* rhombohedral CoFe3Cr2(PO4)6 in R3: r2SCAN+U average Bader charge of Co 1.86 e, average Bader charge of Fe 2.04 e, average Bader charge of Cr 2.01 e, average Bader charge of P 3.90 e, average Bader charge of O -1.48 e
* monoclinic Nb2VTe4 in C2/m: r2SCAN average Bader charge of Nb 1.07 e, average Bader charge of V 1.09 e, average Bader charge of Te -0.81 e
* monoclinic Rb2LaCeSe4 in P2/m: r2SCAN+rVV10 average Bader charge of Rb 0.79 e, average Bader charge of La 1.86 e, average Bader charge of Ce 1.82 e, average Bader charge of Se -1.31 e
* hexagonal V3Se4 in P6_3/m: r2SCAN average Bader charge of V 1.32 e, average Bader charge of Se -0.99 e
* orthorhombic Y2ZnTe in Cmcm: r2SCAN+rVV10 average Bader charge of Y 1.56 e, average Bader charge of Zn -1.62 e, average Bader charge of Te -1.50 e
* cubic Tl2PbO4 in Fd-3m: r2SCAN average Bader charge of Tl 1.56 e, average Bader charge of Pb 1.38 e, average Bader charge of O -1.12 e
* triclinic C12H6F4 in P-1: r2SCAN+rVV10 average Bader charge of C 0.18 e, average Bader charge of H 0.08 e, average Bader charge of F -0.68 e
* tetragonal Ca(AsF6)2 in P-4m2: r2SCAN+rVV10 average Bader charge of Ca 1.75 e, average Bader charge of As 3.25 e, average Bader charge of F -0.69 e
* monoclinic Pd5Pt5In2 in C2/m: r2SCAN average Bader charge of Pd -0.09 e, average Bader charge of Pt -0.31 e, average Bader charge of In 1.00 e
* monoclinic RhPaTe2 in P2_1/m: r2SCAN+rVV10 average Bader charge of Rh -0.72 e, average Bader charge of Pa 1.76 e, average Bader charge of Te -0.52 e
* monoclinic CdCo3P8O24 in C2: r2SCAN+U average Bader charge of Cd 1.50 e, average Bader charge of Co 1.53 e, average Bader charge of P 3.89 e, average Bader charge of O -1.55 e
* tetragonal ZnV2O4 in I4_1/a: r2SCAN+U average Bader charge of Zn 1.34 e, average Bader charge of V 1.93 e, average Bader charge of O -1.30 e
* Pd2ZrSe3 in P21/m: r2SCAN+rVV10 average Bader charge of Pd -0.08 e, average Bader charge of Zr 1.86 e, average Bader charge of Se -0.56 e
* tetragonal FeRh4ZnGa2 in P4/mmm: r2SCAN average Bader charge of Fe 0.77 e, average Bader charge of Rh -0.62 e, average Bader charge of Zn 0.51 e, average Bader charge of Ga 0.60 e
* Sr2Pt4AuSb3 in P-4m2: r2SCAN average Bader charge of Sr 1.47 e, average Bader charge of Pt -0.93 e, average Bader charge of Au -0.37 e, average Bader charge of Sb 0.38 e
* monoclinic NaBi(SeO4)2 in C2/m: r2SCAN average Bader charge of Na 0.91 e, average Bader charge of Bi 2.15 e, average Bader charge of Se 2.97 e, average Bader charge of O -1.13 e
* orthorhombic Sr2Pd2In in Fdd2: r2SCAN average Bader charge of Sr 1.32 e, average Bader charge of Pd -1.14 e, average Bader charge of In -0.36 e
* Nb4InC2O in P-6m2: r2SCAN average Bader charge of Nb 1.44 e, average Bader charge of In -0.56 e, average Bader charge of C -1.92 e, average Bader charge of O -1.39 e
* AuSn3Te2 in I4/mmm: r2SCAN+rVV10 average Bader charge of Au -0.76 e, average Bader charge of Sn 0.68 e, average Bader charge of Te -0.63 e
* orthorhombic Co2AuZn3 in Cmmm: r2SCAN average Bader charge of Co 0.04 e, average Bader charge of Au -0.84 e, average Bader charge of Zn 0.25 e
* tetragonal Nb2RuAu in P4/mmm: r2SCAN average Bader charge of Nb 1.00 e, average Bader charge of Ru -1.07 e, average Bader charge of Au -0.94 e
* rhombohedral La3ZrAl8 in R3m: r2SCAN average Bader charge of La 1.06 e, average Bader charge of Zr 1.06 e, average Bader charge of Al -0.53 e
* monoclinic Ca3MgBr2Cl6 in C2/m: r2SCAN+rVV10 average Bader charge of Ca 1.59 e, average Bader charge of Mg 1.75 e, average Bader charge of Br -0.77 e, average Bader charge of Cl -0.83 e
* tetragonal La2Pt4AlSi3 in P-4m2: r2SCAN average Bader charge of La 1.63 e, average Bader charge of Pt -1.77 e, average Bader charge of Al 1.88 e, average Bader charge of Si 0.65 e